Calculated properties

Ti6InSn (P-6m2) by GGA-PBEsol → elastic constant C33 232.8 GPa, elastic constant C44 30.66 GPa, Poisson's ratio (Hill average) 0.377, longitudinal speed of sound in a polycrystal 5.164 km/s, transverse speed of sound in a polycrystal 2.292 km/s, elastic Debye temperature 297.2 K